| Compound | Symmetry | System | experiment | Functional | Remark | Result |
|---|---|---|---|---|---|---|
| Ag1 Co2 Ni1 | I4/mmm | - | - | DFT (PBEsol) | - | a 3.574 Å; unit cell dimension c 7.512 Å |
| As1 Ba4 Bi2 H4 Mg4 Sb1 | Pm | - | - | DFT (r2SCAN) | doubtful: two programs disagree under PBEsol | a 9.254 Å |
| ScAlGe | C2/m | - | - | DFT (r2SCAN) | - | a 10.21 Å; cell length b 3.949 Å; unit cell dimension c 6.636 Å; ρ 4.435 g/cc; mean nearest-neighbour distance 2.648 Å; cell angle beta (conventional cell) 126.0 ° |
| Co4 Cu1 Nb1 | F-43m | Ir on the Co site (Ir_Co), 1 of 16 replaced | - | DFT (r2SCAN) | - | a 6.675 Å; ⟨dNN⟩ (dopant site, 6-fold coordination) 2.455 Å; ΔV_atom/V_atom 1.966 % |
| alpha-tungsten(VI) oxide | P4/nmm | Ti on the W site (Ti_W), 1 of 8 replaced | - | DFT (r2SCAN) | - | a 5.325 Å; unit cell dimension c 3.935 Å; ⟨dNN⟩ (dopant site, 5-fold coordination) 1.903 Å; ΔV_atom/V_atom 0.060 % |
| Ga2 Ge1 O5 | Pnnm | Be on the Ge site (Be_Ge), 1 of 4 replaced | - | DFT (r2SCAN) | - | a 8.012 Å; cell length b 8.285 Å; unit cell dimension c 5.837 Å; ⟨dNN⟩ (dopant site, 4-fold coordination) 1.627 Å; ΔV_atom/V_atom -1.449 % |
| C2 La1 Mn1 Ru1 | I-4m2 | - | - | DFT (r2SCAN) | - | a 3.573 Å; unit cell dimension c 10.93 Å |
| Ge1 Si13 | Cm | Ga on the Si site (Ga_Si) (site 7 of 7), 1 of 65 replaced | - | DFT (r2SCAN) | - | a 6.687 Å; cell length b 27.05 Å; unit cell dimension c 3.855 Å; ⟨dNN⟩ (dopant site, 4-fold coordination) 2.399 Å; ΔV_atom/V_atom 0.169 % |
| Hf2 Pt9 Zn1 | P4/mmm | Cu on the Pt site (Cu_Pt) (site 2 of 4), 1 of 18 replaced | - | DFT (r2SCAN) | - | a 3.963 Å; unit cell dimension c 11.88 Å; ⟨dNN⟩ (dopant site, 12-fold coordination) 2.814 Å; ΔV_atom/V_atom -0.570 % |
| Cl2 K1 Tl1 | R3m | - | - | hybrid DFT (HSE06) | - | a 4.440 Å; unit cell dimension c 23.32 Å; ρ 3.933 g/cc; mean nearest-neighbour distance 3.187 Å; shortest interatomic distance 3.160 Å |
| ordered In0.4Al0.6P0.2As0.8 | I-4m2 | Si on the As site (Si_As) (site 1 of 2), 1 of 12 replaced | - | DFT (r2SCAN) | - | a 4.080 Å; unit cell dimension c 29.35 Å; ⟨dNN⟩ (dopant site, 4-fold coordination) 2.505 Å; ΔV_atom/V_atom 0.053 % |
| I3 Nb1 Te1 | P2/c | - | - | r2SCAN+D3(BJ) | - | a 7.166 Å; cell length b 7.476 Å; unit cell dimension c 13.52 Å; ρ 5.574 g/cc; mean nearest-neighbour distance 2.795 Å; cell angle beta (conventional cell) 98.50 ° |
| rhombohedral antimony(III) telluride | - | Ga on the Sb site (Ga_Sb), 1 of 14 replaced | - | r2SCAN+D3(BJ) | - | a 4.256 Å; unit cell dimension c 30.89 Å; ⟨dNN⟩ (dopant site, 6-fold coordination) 2.917 Å; ΔV_atom/V_atom -1.246 % |
| Co1 Ir2 | C2/m | - | - | DFT (r2SCAN) | - | a 9.696 Å; cell length b 2.692 Å; unit cell dimension c 6.293 Å; ρ 18.51 g/cc; mean nearest-neighbour distance 2.587 Å; cell angle beta (conventional cell) 104.3 ° |
| Al1 As3 In2 | P1 | - | - | DFT (r2SCAN) | - | a 4.211 Å; cell length b 8.430 Å; unit cell dimension c 9.432 Å |
| Au1 F5 Mg1 | P-1 | In on the Mg site (In_Mg), 1 of 4 replaced | - | hybrid DFT (HSE06) | - | a 3.895 Å; cell length b 5.186 Å; unit cell dimension c 5.521 Å; ⟨dNN⟩ (dopant site, 6-fold coordination) 2.078 Å; ΔV_atom/V_atom 3.579 % |
| Ag1 Al1 Sn1 Te4 | I-4 | Si on the Al site (Si_Al), 1 of 5 replaced | - | DFT (r2SCAN) | - | a 6.369 Å; unit cell dimension c 11.82 Å; ⟨dNN⟩ (dopant site, 4-fold coordination) 2.540 Å; ΔV_atom/V_atom 0.738 % |
| TaFe4Au | F-43m | - | - | DFT (r2SCAN) | - | a 6.857 Å |
| Mg1 O3 V1 | Cmcm | In on the Mg site (In_Mg), 1 of 6 replaced | - | hybrid DFT (HSE06) | - | a 5.291 Å; cell length b 10.28 Å; unit cell dimension c 5.242 Å; ⟨dNN⟩ (dopant site, 5-fold coordination) 2.201 Å; ΔV_atom/V_atom 3.143 % |
| B20 PtAl | P213 | - | a = 4.864 Å (FeSi type (B20)), density 12.8 g/cm³ (X-ray) | DFT (r2SCAN) | - | a 4.879 Å; ρ 12.70 g/cc; mean nearest-neighbour distance 2.603 Å; average distance from Pt to its 7 nearest neighbors 2.611 Å |
| chalcopyrite silver indium sulfide | I-42d | vanadium on the In site, 1 of 10 replaced | - | DFT (r2SCAN) | - | a 5.873 Å; unit cell dimension c 11.28 Å; ⟨dNN⟩ (dopant site, 4-fold coordination) 2.314 Å; ΔV_atom/V_atom -1.287 % |
| Hf2Ni12Si7 | P-3 | As substituting for Si (6-fold site), 1 in 14 | - | DFT (r2SCAN) | - | a 9.158 Å; unit cell dimension c 3.526 Å; ⟨dNN⟩ (dopant site, 6-fold coordination) 2.304 Å; ΔV_atom/V_atom 0.620 % |
| Ge5 Ni7 Pt1 Si3 | Pm | - | - | DFT (r2SCAN) | - | a 5.282 Å; cell length b 3.450 Å; unit cell dimension c 11.58 Å |
| MoPt2-type WPt2 | - | In on the Pt site (In_Pt), dopant: In, 25% | - | DFT (r2SCAN) | - | a 2.747 Å; cell length b 4.099 Å; unit cell dimension c 8.520 Å; ⟨dNN⟩ (dopant site, 12-fold coordination) 2.844 Å; ΔV_atom/V_atom 5.396 % |